DFT results

When N in place of one Al atom 4.9 Å below the Al/Sc-terminated Al3Sc(111) surface (N relaxes off the site) is calculated with rev-vdW-DF2, the height of N above the clean surface's top atoms is -3.60 Å, the displacement of N from the lattice site is 2.25 Å, the distance from N to the nearest Al is 1.95 Å, the distance from N to the nearest Sc is 2.10 Å, the Bader charge of N is -2.30 e and the largest displacement of a host atom is 0.19 Å.
When an adsorbed Pd adatom on a free-standing pentagonal PdS$_{2}$ sheet one layer thick is calculated with HSE06 (remark: a charge is only barely stable; such values missed their lab check), the transition level above valence band (0/-1) is 2.17 eV, the transition level below conduction band (0/-1) is 0.02 eV and the transition level relative to the vacuum level (0/-1) is -4.03 eV.
We ran r²SCAN with semicore states on a Zn atom (bonded to 4 O at 1.91 to 2.07 Å) in amorphous In-Ga-Zn oxide (In:Ga:Zn = 1:1:4) (defect-free, quenched sample 3) (remark: such values missed their lab check; a learned potential made the glass) and found that its quadrupole coupling C_Q of ⁶⁷Zn is -18.8 MHz.
We ran RPBE on a single Co adatom on Co(0001) with Si in a quarter of its top layer (remark: the added element's arrangement is assumed) and found that its distance to the nearest Co atom (at the easiest hop's saddle) is 2.22 Å, its height above the clean surface's outermost atom (at the easiest hop's saddle) is 1.69 Å, its Bader charge (at the easiest hop's saddle) is 0.09 e and its magnitude of its Hirshfeld spin moment (at the easiest hop's saddle) is 2.14 μB.
When atomic H on beta-Si$_{3}$N$_{4}$(10$\bar{1}$0) with 4.5 NH$_{2}$/nm² and 4.5 NH/nm² (surface coverage 0.76 /nm²) is calculated with RPBE-D3//r²SCAN+rVV10 (remark: not checked against measurements; a self-trapped state could be lower), the adsorption energy (negative if bound) is -0.42 eV and the adsorption energy (against half a free H2 molecule) is 1.87 eV.
We ran DD-RSH-CAM on the Mg interstitial in zeta-niobia and found that its distance from the Mg atom to its nearest neighbour, O (charge +2) is 1.96 Å and its distance from the Mg atom to its nearest neighbour, O (charge +1) is 1.96 Å.
We ran RPBE on PBEsol geometries on W-site Zn impurity at the edge dislocation (b = 1/2⟨111⟩) in wolfram in Im$\bar{3}$m (Burgers vector b = 1/2⟨111⟩, ξ = ⟨112⟩, glide on (110), linear defect density of 1 per 7.7 Å) (remark: the same calculation in r2SCAN missed its lab check) and found that its binding energy to the dislocation (positive if they attract) is 0.99 eV.
When the reaction Si-C + HF → Si-F + H-C of one molecule with one Si-C bond in a-SiCN:H with 21 at.% H (modeled as Si$_{46}$N$_{32}$C$_{26}$H$_{28}$) (scissile bond 1.96 Å, one site picked for a low-lying TS, Si reaction center bound to 1 N and 3 C, departing C bound to 4 Si at 85°, 110° and 132° from the scissile bond) is calculated with r²SCAN on r²SCAN+rVV10 geometries (remark: barely checked against measurements; the glass is a bond-switching model; this glass's gap and easiest reactions may be those of defects; probably about 0.2 eV too low, to judge by coupled cluster on molecules), the transition-state energy (relative to the free gas and the empty glass) is 0.34 eV and the activation barrier (from the molecule's lowest state beside the bond) is 0.94 eV.
When an In atom (bonded to 4 O; to 5 O without the defect; 3.07 Å from the defect) at an O vacancy holding one H (charge +1; as H on metal; the missing O was bonded to 4 In; nearest metals In at 2.2 Å, In at 2.2 Å, In at 2.5 Å, In at 3.1 Å and Zn at 3.4 Å) in amorphous In-Ga-Zn oxide (In:Ga:Zn = 10:1:1) is calculated with LAK on r²SCAN geometries (remark: such values missed their lab check, which had only other elements; a learned potential made the glass), the quadrupole coupling C_Q of ¹¹⁵In is -336 MHz.
We ran r²SCAN+rVV10//rev-vdW-DF2 on Rh(211) with adsorbed cyclo-C(CH$_{3}$)(O)CHCHCHCH (remark: the same calculation in rev-vdW-DF2 missed its lab check; the slab's lower magnetic state isn't used) and found that its formation energy (against CH4(g), H2O(g) and H2(g)) is 5.41 eV.
When an O vacancy near the interface of amorphous Al2O3 on amorphous InGa3Zn2O8 (0.7 Å into the amorphous Al2O3 from interface 1, at a site bonded to 3 Al, Fermi level at the VBM of amorphous InGa3Zn2O8, against O2 molecules) is calculated with HISS (remark: one site in one model; not checked against measurements), the formation energy (charge +1) is 2.88 eV and the formation energy (charge 0) is 6.96 eV.
We ran rev-vdW-DF2 on surface-bound Si(CH$_{3}$)$_{2}$(N(C(CH$_{3}$)(NCH$_{3}$))(CH$_{3}$)) on a (111)-oriented iridium substrate and found that its net Bader charge on the adsorbate is 0.62 e, its work function change on adsorption (one adsorbate per 1.03 nm²) is -2.04 eV and its highest harmonic wavenumber of the adsorbate is 3067 cm-1.
We ran RPBE//rev-vdW-DF2 on Al(CH$_{3}$CH(CH$_{2}$)CH$_{3}$)F* → AlF* + CH$_{3}$CH(CH$_{2}$)CH$_{3}$* on the Al-terminated Al$_{3}$Ta(110) surface (remark: this method puts whole depositions too far uphill) and found that its reaction energy (each species adsorbed separately) is 0.60 eV.
When the reaction of HF with Si(OH)$_{3}$–OSiH$_{3}$ (model compound for SiO$_{2}$) that cleaves the Si–O linkage in aqueous solution (no further explicit waters, etchant at 1 mol/L, an alternative to the lowest path found, associative path) is calculated with ωB97M-V/C-PCM//B3LYP-D4 (remark: this method missed its lab check), the Gibbs energy barrier at 25 °C (largest rise from the reactants or any minimum reached first) is 101.2 kJ/mol.
When the reaction NH* + O* → OH* + N* on Si-terminated CoSi2(111) precovered with 5.4 SiCl per nm² (slab cell with a surface area of 1.12 nm²) is calculated with r²SCAN+rVV10//rev-vdW-DF2 (remark: not checked against measurements; the products may have a lower form, or attract), the reaction energy (each species adsorbed separately) is 0.81 eV.
When the gas-phase DEA reaction e⁻ + CO → C + O⁻ is calculated with r²SCAN-D4//ωB97X-D3(BJ) (remark: not checked against measurements), the thermochemical threshold energy at 0 K is 9.43 eV.
We ran LAK on r²SCAN geometries on an In atom (bonded to 6 O; 3.69 Å from the defect) at an O vacancy (charge 0; the missing O was bonded to 2 In and 1 Ga; nearest metals Ga at 1.4 Å, In at 1.8 Å, In at 2.3 Å, Zn at 2.7 Å and Zn at 3.4 Å) in a-In–Ga–Zn–O with cation ratio In:Ga:Zn = 4:2:3 (remark: such values missed their lab check, which had only other elements; a learned potential made the glass) and found that its quadrupole coupling C_Q of ¹¹⁵In is -135 MHz.
We ran RPBE//rev-vdW-DF2 on the reaction MoO2Br2* + Si* → MoO2Br* + SiBr* on Si-terminated hexagonal MoSi2(10-11) (remark: this method puts whole depositions too far uphill) and found that its reaction energy (each species adsorbed separately) is -0.42 eV.
When the gas-phase dissociation SF3Cl⁻ → SF3 + Cl⁻ is calculated with ωB97M-V//ωB97X-D3(BJ) (remark: not checked against measurements), the dissociation energy at 0 K is 1.05 eV.
When an O atom (bonded to 2 In and 2 Ga; to 1 In and 2 Ga without the defect; 3.84 Å from the defect) at interstitial H (charge -1; as a hydroxyl; nearest metals In at 2.4 Å, In at 2.5 Å, Zn at 2.6 Å, Zn at 2.8 Å and Ga at 3.1 Å) in low-density a-InGaZnO$_{4}$ model with ρ = 5.24 g·cm⁻³ is calculated with r2SCAN (remark: such values missed their lab check; a learned potential made the glass; metals trap two of the electrons, and in HSE06 such forms are almost never as stable as charge +1; includes a lasting rearrangement of the glass), the quadrupole coupling C_Q of ¹⁷O is -4.68 MHz and the field-gradient asymmetry η is 0.40.
When an O atom (bonded to 4 Zn; 3.20 Å from the defect) at interstitial H (charge +1; as a hydroxyl; nearest metals Zn at 2.4 Å, Zn at 2.5 Å, Zn at 2.6 Å, Zn at 2.6 Å and Zn at 2.7 Å) in amorphous indium zinc oxide with an atomic In:Zn ratio of 1:5 is calculated with LAK on r²SCAN geometries (remark: such values missed their lab check; a learned potential made the glass; includes a lasting rearrangement of the glass; the sign means little, as η is near 1), the quadrupole coupling C_Q of ¹⁷O is -1.86 MHz.
We ran CCSD(T)//PBE0-D3(BJ) on the gas-phase reaction ScCl2(OMe) → ScCl2 + OMe (remark: not checked against measurements) and found that its bond dissociation enthalpy at 298 K is 502.9 kJ/mol.
When one Ir atom on a perfect, vacancy-free 1H-WSe$_{2}$ ML sheet (freestanding) (saddle-point geometry for through-sheet diffusion) is calculated with r²SCAN+rVV10, the distance from the sheet's mid-plane is 0.74 Å, the Bader charge of Ir is -0.31 e, the Hirshfeld moment of Ir is 0.14 μB, the net spin moment is 1 μB, the shortest Ir-Se distance is 2.39 Å and the shortest Ir-W distance is 2.40 Å.
We ran r²SCAN-D4//ωB97X-D3(BJ) on the gas-phase dissociative ionization e⁻ + GaCl3(thf) → GaCl2(thf) + Cl⁺ + 2 e⁻ (thf: tetrahydrofuran) (remark: not checked against measurements) and found that its thermochemical threshold energy at 0 K is 17.46 eV.
We ran r²SCAN+rVV10 on the reaction H(g) + H* → H2(g) (abstraction by a radical) at a surface N adatom on GaN(0001) 2×2 (N adatoms, H-covered) (in-plane supercell area 1.05 nm²) (remark: this method missed its lab check on barriers) and found that its activation barrier (from the adsorbed state) is 0.31 eV, its transition-state energy (relative to the separated reactants) is 0.27 eV, its reverse barrier (from the adsorbed products) is 0.14 eV and its overall barrier (largest rise from any state to a later one, desorption included) is 0.31 eV.
We ran ωB97M-V//ωB97X-D3(BJ) on gaseous NbCl (name: niobium monochloride) and found that its Nb 4d share of the orbital emptied by vertical ionization is 81 %, its Cl 3p share of the orbital emptied by vertical ionization is 13 %, its share of the orbital emptied by vertical ionization that lies outside the free atoms' occupied shells is 6 % and its root-mean-square radius of the orbital emptied by vertical ionization is 1.5 Å.
When a Zn atom (in C2H5Zn; bonded to C, and to 3 Mo of the surface) of the adsorbed product of the step ZnEt2 → ZnEt* + Et* on adsorbate-free Mo (110) facet (at a coverage of 0.89/nm²) is calculated with r²SCAN ΔSCF on r²SCAN+rVV10 geometries (remark: not checked against measurements; the product may have lower forms), the core-level Zn 2p3/2 binding-energy shift (relative to Zn bonded to 2 C in gaseous ZnEt2, after adding the adsorbate-free surface's work function) is -2.83 eV, the initial-state part of the Zn 2p3/2 shift (relative to Zn bonded to 2 C in gaseous ZnEt2, after adding the adsorbate-free surface's work function) is 0.56 eV and the final-state (screening) part of the Zn 2p3/2 shift (relative to Zn bonded to 2 C in gaseous ZnEt2, after adding the adsorbate-free surface's work function) is -3.39 eV.
When the gas-phase reaction Zr(NH2)2(NMe2)2 → Zr(NH2)(NMe2)2 + NH2 is calculated with PBE0-D3(BJ), the Zr-N distance to the leaving ligand in the reactant is 2.062 Å, the total Wiberg-Mayer bond order to the leaving ligand is 0.97, the relaxed force constant of the bond that breaks is 271 N/m, the Bader charge on the leaving ligand in the reactant is -0.64 e and the electronic dissociation energy to unrelaxed fragments is 439 kJ/mol.
When the band of the symmetric Si-C stretch of CH3 bonded to Si (one mode per cell) at the reacting site after the step Si-H* + SiMe3(NMe2) → Si-SiMe3* + HNMe2 on hydrogen-terminated silicon (110) with one hydrogen atom on every surface atom (1.3 nm² per periodic cell) is calculated with PBEsol (remark: not checked against measurements; the product may have lower forms; rough, from few k-points), the infrared intensity (per cell, summed over both in-plane directions) is 19 km/mol.
When the reaction Co(CH2CHCH2)(CO)3* → Co(CH2CHCH2)(CO)2* + CO* on Co/Si-terminated CoSi(100) precovered with 3.8 CO per nm² (slab cell with a surface area of 1.56 nm²) is calculated with optB88-vdW//rev-vdW-DF2 (remark: the same calculation in rev-vdW-DF2 missed its lab check on clean surfaces' barriers; the barrier may be too high, as the path starts above the reactants' lowest state; an earlier saddle may be higher; the clean surface's value is doubtful; the clean surface's cell may differ in width), the energy of the transition state less that on the clean surface, both relative to the gas is -0.04 eV.
When an O atom (bonded to 2 Ga and 1 Zn; 2.86 Å from the defect) at an O vacancy holding two H (charge +2; as one H on metal and a hydroxyl; the missing O was bonded to 2 Ga and 1 Zn; nearest metals Ga at 1.9 Å, Ga at 2.0 Å, Zn at 2.9 Å, Ga at 3.3 Å and Ga at 3.3 Å) in a-In–Ga–Zn–O with cation ratio In:Ga:Zn = 1:3:2 is calculated with HSE06 on r²SCAN geometries (remark: such values missed their lab check; a learned potential made the glass), the quadrupole coupling C_Q of ¹⁷O is 5.50 MHz.
When a free-standing (100) film of 6 cation layers cut from monoclinic (P21/c) ZrO2 (with 2 × (O replaced by NH) on each face per 28 Å² cell) is calculated with one-shot HSE06 on r²SCAN+rVV10 orbitals and geometries (remark: this method missed its lab check; sensitive to the arrangement of H; the k-mesh can miss a band edge), the ionisation energy (from the bulk band edge, mean of both faces) is 6.89 eV.